We ran r²SCAN on the MnP-type NiSi (110) twin boundary with Ag in place of Ni (2.94 at/nm² of solute) and found that its minimum Ag-Si distance is 2.45 Å, its minimum Ag-Ni distance is 2.66 Å, its Bader charge of the Ag solute is -0.32 e and its additional expansion perpendicular to the boundary plane vs. the clean boundary is 0.21 Å.